Simulation summary

HfZr2Pd4As4 [No. 1], neutral zirconium interstitial, 33-atom host supercell by DFT-r2SCAN => largest host-atom relaxation distance 0.099 Å
BaScSn [No. 129], (100) slab, thickness t = 5.0 Å by DFT-r2SCAN => average nearest-neighbor distance 3.086 Å, vertical distance between the film's topmost and bottommost nuclei 3.254 Å, min. internuclear distance 2.863 Å
Np4O4I3Br [No. 107] by rev-vdW-DF2 => theoretical density 8.762 g/cm3, average nearest-neighbor distance 2.636 Å, a-axis length 5.597 Å, cell parameter along the c axis 17.82 Å, average distance between I and its 17 nearest neighbours 3.774 Å, average distance between Br and its 17 nearest neighbours 3.708 Å
CoPTe [No. 29] by GW (G0W0@PBE) => computed E_gap 0.92 eV
Hf3TiVN5 [No. 160], neutral hafnium-site vacancy (site 2 of 3), 40-atom host supercell by HSE12s => net spin magnetisation per cell 9.751 Bohr magnetons, maximum local spin moment 2.134 Bohr magnetons
NbCrMo4 [No. 10] by DFT (LDA) => density of states within about 0.4 eV of the Fermi energy 0.626 states/eV per atom
WHg2TlF6 [No. 71], sulfur substitutional on fluorine (site 1 of 2), site fraction 1/18 by HISS => density of states within about 0.4 eV of the Fermi energy 0.212 states/eV per atom
In2Al2P3As [No. 160], germanium substitutional on arsenic (next to 3 Al and 1 In), site fraction 1/6 by DFT-HSE06 => computed largest energy gap near the Fermi level 1.564 eV, computed highest occupied to lowest unoccupied eigenvalue gap 0.000 eV
Cu2AlTeSe2 [No. 36], (100) slab, thickness t = 17.7 Å by vdW-DF2 (remark: doubtful: it includes the strain energy of another functional's geometry) => surface energy 0.36 J/m^2
NiPdGe2 [No. 31] by DFT-PBEsol => density of states within about 0.4 eV of the Fermi energy 0.308 states/eV per atom, E_mix (ref. NiGe and PdGe, both Pnma) 41.26 meV atom⁻¹
VF3 [Pnma], (001) surface, 7.8 Å film by DFT-r2SCAN => density of states within about 0.2 eV of the Fermi energy 0.319 states/eV per atom, spin polarisation near the Fermi level 100 %, maximum local spin moment 1.931 Bohr magnetons
3C-SiC [No. 216], bromine substitutional on carbon, dopant: Br, 6.25% by MS-B86bl (remark: doubtful) => net spin magnetisation per cell 0.217 Bohr magnetons, maximum local spin moment 0.002 Bohr magnetons
Ra2LuMoO6 [No. 225] by DFT-PBEsol => enthalpy of formation -2.84 eV atom⁻¹
Ca2Ag6Zn [No. 164], copper substitutional on silver, site fraction 1/18 by DFT-PBEsol => density of states within about 0.4 eV of the Fermi energy 0.379 states/eV per atom
YAl3C3 [No. 194] by DFT (LDA) => computed highest occupied to lowest unoccupied eigenvalue gap 0.000 eV
Sc3Si [No. 62], (010) slab, thickness t = 12.6 Å by DFT-PBEsol => density of states within about 0.2 eV of the Fermi energy 1.275 states/eV per atom
Ba8Te4PS15 [No. 8] by B1WC => computed largest energy gap near the Fermi level 0.972 eV, computed highest occupied to lowest unoccupied eigenvalue gap 0.972 eV, maximum local spin moment 0.263 Bohr magnetons
BaSrSeTe [No. 160], (11-20) slab, thickness t = 11.6 Å by PBEsol+D3(BJ) => E_vac − E_CBM 2.55 eV
CsYCdBr6 [No. 149], (11-20) slab, thickness t = 14.3 Å by vdW-DF-cx => computed E_g^dir 3.037 eV
La2SnO, (001) surface slab, slab thickness of about 9 Å, indexed in the ordered cell, La atoms nearest the surface replaced with Lu by DFT-PBEsol => average nearest-neighbor distance 2.483 Å, separation of the outermost nuclei along the surface normal 5.764 Å, distance from a substituent to the closest unsubstituted atom of the slab 2.049 Å
Rb2Li2SiO4 [No. 2] by DFT-r2SCAN (remark: doubtful: two programs disagree under PBEsol) => hole eff. mass (directional harmonic avg.) 4.382 m0
SrMg2Au [No. 63], potassium substitutional on strontium, site fraction 1/8 by WC => density of states within about 0.4 eV of the Fermi energy 0.534 states/eV per atom
FeAu4, (101) surface slab, film thickness ~8 Å, {551}-oriented with respect to the parent cubic axes, Hg in place of the outermost Au by DFT (LDA) => net spin moment 0.60 μB per atom
Sc3S4 [P-1], Br substituting for S (5-fold site), 1 in 16 by DFT-r2SCAN => substitution energy E_sub 1.39 eV